Simulation summary

We ran DFT-PBEsol on Pt2NiAl4 (space group R-3m) and found that its formation energy is -0.88 eV atom⁻¹.
When the (11-20) surface of RbMnVCl6 (space group P312) (9.5 Å film) is calculated with hybrid DFT (HSE06), the largest single-site spin moment (m_max) is 4.614 μ_B.
We ran DFT-PBEsol on neutral hydrogen in an interstitial position (H(i)) in Ca2LaFeO6 (space group R-3) (40-atom cell) (remark: not the ground state) and found that its total spin magnetic moment of the cell is 11 μ_B and its largest single-site spin moment (m_max) is 2.182 μ_B.
When Al2WO6 (11-20) (space group P-31m) (4.8 Å film) is calculated with DFT (r2SCAN), the valence band maximum below the vacuum level is 7.78 eV.
We ran r2SCAN+D3(BJ) on a carbon substitutional on sulfur (C(S)) (site 3 of 4) in 6R-TaS2 (space group R3m) (1 in 16) and found that its energy of substitution is 3.32 eV.
When IrGe (100) (space group Pnma) (5.6 Å film) is calculated with HISS+SOC, the work function φ is 5.01 eV.
We ran DFT-PBEsol on neutral hydrogen in an interstitial position (H(i)) in BaPd2Bi3 (space group R-3m) (24-atom cell, from the pure elements) and found that its energy of formation is 1.16 eV.
When a gallium substitutional on germanium (Ga(Ge)) in CrRuFeGe (space group R3m) (1 in 8) is calculated with optPBE-vdW (remark: doubtful), the total spin magnetic moment of the cell is 0.055 μ_B and the largest single-site spin moment (m_max) is 1.967 μ_B.
We ran hybrid DFT (HSE06) on a nitrogen substitutional on oxygen (N(O)) (site 1 of 6) in CdHg2SeO6 (space group P-1) (1 in 24) and found that its energy of substitution is 4.65 eV.
When CuGe (10-10) (space group P6_3/mmc) (13.1 Å film) is calculated with HSEsol+SOC, the work function φ is 4.60 eV.
We ran hybrid DFT (HSE06) on Pd6AuSn (space group P-6m2) and found that its formation energy is -0.39 eV atom⁻¹.
When Hf3Cu2Zn3 (space group P-62m) is calculated with DFT (r2SCAN), the lattice parameter a is 6.569 angstrom and the lattice parameter c is 3.570 angstrom.
When V4C3 (11-20) (space group R-3m) (7.2 Å film) is calculated with N12 (remark: doubtful: it includes the strain energy of another functional's geometry), the surface energy γ is 3.43 J m⁻².
When an indium substitutional on zinc (In(Zn)) in Ba3Pd4Zn4 (space group I-42m) (1 in 12) is calculated with r2SCAN+D3(BJ)-ATM+SOC, the electronic density of states near the Fermi level (within about 0.4 eV) is 0.515 states/eV per atom.
We ran r2SCAN+D3(BJ) on a phosphorus substitutional on selenium (P(Se)) (site 1 of 2) in epsilon-InSe (1 in 16) (remark: doubtful) and found that its energy of substitution is 1.80 eV.
When InSb3S6 (space group Cmc2_1) is calculated with TASK, the harmonic mean of the directional hole effective masses is 1.269 mₑ.